Simulation summary

[PBEsol] Ba7Al13 intermetallic (P-3m1, trigonal), La at the Ba position (site 2 of 4), 1 in 14: cell parameter a = 5.933 Å, cell parameter along the c axis = 16.92 Å, doped-site bond distance d_avg, averaged over the 16 nearest neighbours = 3.470 Å, relative variation of the volume per atom = -1.075 %